r²SCAN + spin-orbit coupling predicts that electrons in LaAl3O6 [C2/c] has a maximum power factor divided by relaxation time at 300 K of 2.8 ×10¹⁰ W/(m K² s), a maximum power factor divided by relaxation time at 600 K of 7.7 ×10¹⁰ W/(m K² s) and a maximum power factor divided by relaxation time at 900 K of 13 ×10¹⁰ W/(m K² s).